First-principles data

## monoclinic Li6YLuAs4 (No. 12)
AM05 results
remark: doubtful: it includes the strain energy of another functional's geometry
energy of mixing from Li3YAs2 and Li3LuAs2 in the P-3m1 structure: 0.836 meV/atom